| compound | space group | method | crystal density [g cm⁻³] | ΔE vs. competing phases [meV atom⁻¹] | crystal binding energy relative to isolated atoms [eV atom⁻¹] |
|---|---|---|---|---|---|
| CaLu3N3O | P4/mmm | r2SCAN meta-GGA | 9.63 | 38 | 6.35 |